With r2SCAN+rVV10, we obtain for Sr3Sc2O6 in I4/mmm (+6.75% shear strain between [100] and [001]) a hole mass (harmonic mean over directions) of 1.300 m_e.